Computed values

PBEsol run on B27 TiSi(100) slab, 9.8 Å slab finished: density of electronic states g(E) within roughly 0.2 eV on either side of the Fermi level = 0.594 states/eV per atom
r2SCAN run on gamma-Fe (remark: not the ground state) finished: density of electronic states g(E) within roughly 0.2 eV on either side of the Fermi level = 0.794 states/eV per atom, average Fermi velocity = 4.507 10⁵ m/s, spin polarisation near the Fermi level = -66.77 %, highest spin moment of any atom = 2.929 μ_B; vs experiment: ordered moment 0.7 μB (γ (fcc), for Fe, approximate, metastable γ-Fe at low temperature)
PBEsol run on Cu2CeGe2 (space group I4/mmm) (remark: doubtful) finished: density of electronic states g(E) within roughly 0.2 eV on either side of the Fermi level = 1.204 states/eV per atom, spin polarisation near the Fermi level = 64.22 %
r2SCAN run on Ta2HfSi6(001) slab (space group C222), 19.9 Å slab finished: density of electronic states g(E) within roughly 0.2 eV on either side of the Fermi level = 0.383 states/eV per atom
PBEsol run on LuMg(11-20) slab (space group P-6m2), 8.2 Å slab finished: density of electronic states g(E) within roughly 0.2 eV on either side of the Fermi level = 1.559 states/eV per atom
optB88-vdW run on PbAuNa(110) slab (space group Fmmm), 4.9 Å slab finished: density of electronic states g(E) within roughly 0.2 eV on either side of the Fermi level = 0.551 states/eV per atom
PBE run on NiPdSi4(11-20) slab (space group R-3m), 7.9 Å slab finished: density of electronic states g(E) within roughly 0.2 eV on either side of the Fermi level = 0.277 states/eV per atom
PBEsol run on face-centered cubic Ag finished: density of electronic states g(E) within roughly 0.2 eV on either side of the Fermi level = 0.276 states/eV per atom, average Fermi velocity = 13.86 10⁵ m/s